First-principles data

We ran r²SCAN+rVV10 on tetragonal intermetallic LaCoIn5 in P4/mmm, no. 123 and found that its calculated band gap is 0.00 eV.